DFT results

[PBEsol] Cu3ScGa2O6 [C2/m]: static dielectric constant = 12
[PBE] CsCl-type RhIn [Pm-3m] (remark: without LO-TO splitting): highest zone-center phonon frequency = 166 cm-1
[PET-OMAD-S (machine-learned potential)] AgTlSe2 [I-42d]: bulk modulus = 48 GPa
[r²SCAN] MgGeO2 [R-3m], lattice parameters set to MgGeN2 values: hole mass (harmonic mean over directions) = 0.547 m_e